Computed values

Calculations on the product complex of the gas-phase reaction Hf(MeCp)2(CH3)2 + Si(OH)(CH3)(OSiH3)2 → Hf(OSi(CH3)(OSiH3)2)(MeCp)(CH3)2 + MeCpH (singlet; second reactant: a molecular model of a silanol beside a methyl; surface modeled: a low-k organosilicate; MeCpH: 1-methylcyclopentadiene) with ωB97X-D3(BJ) yield a H-C internuclear distance for the bond formed in going from reactants to products of 1.10 Å and a Mayer bond index of the H-C bond that the reaction creates of 0.90.

Calculations on the etch step (*O)2(*S)SiF + H(g) → (*O)2SiHF + *S• (H• breaking the Si-S back bond, from the Si side; S in place of one of the site's O neighbours) on SiO2(101) surface in the α-cristobalite phase with a silanol number of 4.9 OH/nm² (single silanols) (1.63 nm² cell) with transition-state theory on HSE06-D3(BJ)//r²SCAN+rVV10 with a CCSD(T) cluster correction (remark: this method missed its lab check on barriers; a lower path may exist; semilocal DFT tends to lower or remove radicals' barriers) yield a log10 of the reaction rate per free site in s⁻¹ from the gas phase at 1 Torr and 25 °C of -6.5, a log10 of the reaction rate per free site in s⁻¹ from the gas phase at 1 Torr and 250 °C of -1.7 and a log10 of the reaction rate per free site in s⁻¹ from the gas phase at 1 Torr and 600 °C of 0.8.

Calculations on B(i) migration in orthorhombic Mo2C (molybdenum hemicarbide) in Pbcn, orthorhombic with r²SCAN+rVV10 on rescaled r²SCAN geometries (remark: not checked against measurements) yield a classical (010) in-plane migration barrier (no ZPE) of 2.59 eV and an energy barrier to diffusion parallel to the (010) plane with zero-point vibrational energy from r2SCAN of 2.58 eV.

With HSE06 on r²SCAN geometries, we obtain for an O atom (neighbours Zn at 1.94 Å (which has 4 O), Zn at 1.98 Å (4 O), Zn at 2.01 Å (4 O), Zn at 2.17 Å (5 O); 2.06 Å from the defect) at an O vacancy (charge +2; the missing O was bonded to 4 Zn; nearest metals Zn at 1.9 Å, Zn at 2.0 Å, Zn at 2.2 Å, Zn at 2.5 Å and Zn at 3.4 Å) in non-crystalline In–Ga–Zn oxide with [In]:[Ga]:[Zn] = 1:1:4 (remark: such values missed their lab check; a learned potential made the glass; includes a lasting rearrangement of the glass; the sign means little, as η is near 1) a ¹⁷O NMR quadrupolar coupling parameter C_Q of -2.98 MHz and an EFG asymmetry parameter η of 1.